DFT results

At the r²SCAN level, Sc<sub>2</sub>Se in P-3m1 shows a net moment of 0.00 μB per atom. At the r²SCAN+rVV10 level, H<sub>4</sub>Na<sub>2</sub>Pd in I4/mmm shows a net moment of 0.00 μB per atom. According to r²SCAN, NiAs-type aluminium phosphide in P6<sub>3</sub>/mmc has a net moment of 0.00 μB per atom. At the r²SCAN level, Be4B6O12S in P63mc shows a net moment of 0.00 μB per atom. According to r²SCAN, V2Mn5Co2Al3 in I4mm has a net moment of 0.28 μB per atom. According to optB86b-vdW, Zr2MoTe2 in I4/mmm has a net moment of 0.00 μB per atom. According to r²SCAN, DyTaN2Se in P3m1 (remark: 4f moments left out) has a net moment of 0.00 μB per atom. At the r²SCAN level, SrLa3Al6Th4Si6O10 in R3m shows a net moment of 0.00 μB per atom.